Within r2SCAN meta-GGA, a Sr substitutional on La in tetragonal La2AuIn8 [#123] (1 in 8) is found to have a substitution energy of 0.8 eV.